Simulation summary

Q: What does optB88-vdW//rev-vdW-DF2 give for the reaction H2O* + O* → 2 OH* on Ru(0001) precovered with 9.8 CO per nm² (in-plane cell area 1.02 nm²) (remark: the same calculation in rev-vdW-DF2 missed its lab check on clean surfaces' barriers)?
A: The E_TS − E_IS, with the reactants adsorbed separately as the initial state is 0.68 eV, the reverse activation energy relative to the separately adsorbed products is 0.57 eV and the ΔE_a,app (covered − clean), with gas-phase reference states is 0.13 eV.